Calculated properties

PET-OMat-S (machine-learned potential) gives CsW2O6 [Fd-3m] (+2% biaxial strain in the (001) plane) an E_strain of 8.907 meV atom⁻¹ and a mean in-plane stress σ_∥ (positive = tensile) of 4.274 GPa.
GGA-PBEsol gives HfCoGa [P-62m, no. 189] (-4.5% biaxial strain in the (10-10) plane) a lattice parameter c of 3.114 Å, a theoretical density of 12.20 g/cc, an average nearest-neighbor distance ⟨d_NN⟩ of 2.443 Å, a minimum distance from Hf to its nearest neighbors of 2.517 Å, a longest center-to-vertex distance in the Hf coordination polyhedron of 2.922 Å and a strain perpendicular to the (10-10) plane of 4.223 %.
GGA-PBE gives MoCoSi [P-62m, no. 189] (-1.5% uniaxial strain along [11-20]) a mean atomic volume of 13 Å3/atom.
LDA predicts that Sn2SbS2I3 [Cmcm, no. 63] (+1% biaxial strain in the (010) plane) has a calculated smallest valence-to-conduction band gap at the same k-point of 0.588 eV. In the lab, unstrained Sn2SbS2I3 (orthorhombic, Cmcm) shows a band gap of 1.77 eV.
GGA-PBE gives ordered Hf0.75Zr0.25O2 [P-42m, no. 111] (-0.75% biaxial strain in the (001) plane) a mean atomic volume of 11 Å3/atom.
GLLB-SC gives Ba2SrTi3O9 [Cmmm, no. 65] (at 10 GPa) an electron band mass of 0.72 m₀.
SCAN gives BaCaCd2Si2 [Pmm2, no. 25] (remark: doubtful: it includes the strain energy of another functional's geometry) a heat of formation of -0.3 eV per atom.
GGA-PBEsol gives ordered PbS0.2Se0.8 [R3m, no. 160] a mean atomic volume of 36 Å3/atom.